DFT results

When trigonal V2Hf3Se8Te2 (P3m1) is calculated with PBE+D3(BJ), the mean atomic volume is 22.8 A^3/atom.